Formula	Space group	Case	Theory	Co–N nearest-neighbour bond length for charge -1 [Å]	Displacement of Co from the lattice site in charge state -1 [Å]	Co–N nearest-neighbour bond length for charge -2 [Å]	Displacement of Co from the lattice site in charge state -2 [Å]
Al₇BN₈	Cm	point defect Co_Al, atomically ordered alloy, substitution at the 4b Wyckoff site, 4 neighbouring N atoms, average site–N distance 1.90 Å	DD-RSH-CAM	1.99	0.03	2.06	0.22